First-principles data

According to r²SCAN-D4/SMD//B3LYP-D4, the oxidation of the Si-Si bond in the silicon cluster model Si(OH)3-SiH2OH by H2O2 in aqueous solution (microsolvated by 3 additional H2O, c(etchant) = 1 mol/L, oxidation in multiple steps) (remark: this method missed its lab check) has a Δ‡G at 25 °C (greatest increase from the reactants or any preceding local minimum) of 57.9 kJ mol⁻¹ and a base-10 logarithm of the per-bond Eyring rate in s⁻¹ at 25 °C and an etchant concentration of 1 mol L⁻¹ of 2.6.
According to DFT (r2SCAN), an In atom (bonded to 5 O; 2.70 Å from the defect) at an O vacancy (charge 0; the missing O was bonded to 3 In and 1 Ga; nearest metals In at 1.8 Å, In at 2.0 Å, Ga at 2.1 Å, In at 2.7 Å and Ga at 3.7 Å) in a-InGaO (In:Ga = 3:1) (remark: not checked against measurements; a learned potential made the glass; it may ionize in a larger cell; with the core hole its sign may differ) has an initial-state indium 1s core-electron binding energy minus its mean value in the film without defects of 0.45 eV and a ΔEB(In 1s, initial state) with respect to the same site in the defect-free cell of 0.21 eV.
At the binary-encounter-Bethe (BEB) theory on G0W0 levels//ωB97X-D3(BJ) level, gaseous SiCl3(SH) (name: trichloro(sulfanyl)silane) (remark: not checked against measurements) shows a Maxwellian electron-impact ionization rate coefficient at Te = 2 eV of 2.9e-16 m³/s, a Maxwellian electron-impact ionization rate coefficient at Te = 3 eV of 2.9e-15 m³/s, a Maxwellian electron-impact ionization rate coefficient at Te = 5 eV of 2.1e-14 m³/s and a Maxwellian electron-impact ionization rate coefficient at Te = 10 eV of 1.2e-13 m³/s.
At the hybrid DFT (HSE06) level, V_O–N complex near the a-HfO2/a-InGaZn4O7 interface (0.2 Å deep in a-HfO2, measured from interface 1) (remark: one site in one model; the defect moves or rebonds away from this site; a lower structure may be missing; the passivant doesn't stay bonded at the defect; a nearby site is lower; a lower state of another sort isn't counted; includes a wider rearrangement of the stack; not checked against measurements) shows an energy required to remove the N atom to a free atom, with the Fermi level at the VBM of amorphous InGaZn4O7 of 7.74 eV and a dissociation energy for release of a free N atom, EF at midgap of a-InGaZn4O7 of 4.03 eV.